DFT results

Ru$_3$Ir [P6$_3$/mmc, hexagonal], Ni$_{Ru}$, 1 in every 18 substituted / GAM (remark: doubtful: it includes the strain energy of another functional's geometry) / substitutional energy 0.55 eV
lithium niobite (LiNbO$_2$) [P6$_3$/mmc, hexagonal], Pt$_{Nb}$, 1 in every 8 substituted / DFT (PBEsol) (remark: doubtful) / substitutional energy 6.47 eV
MgLa2Zn3Ga4 [C222], Sn substituting for Ga (site 2 of 3), 1 in 12 / mBEEF (remark: doubtful: it includes the strain energy of another functional's geometry) / substitutional energy 0.21 eV
TiCoAl [P6$_3$/mmc, hexagonal], Zn$_{Al}$ (site 1 of 2), 1 in every 12 substituted / DFT-LDA (remark: doubtful: it includes the strain energy of another functional's geometry) / substitutional energy 0.47 eV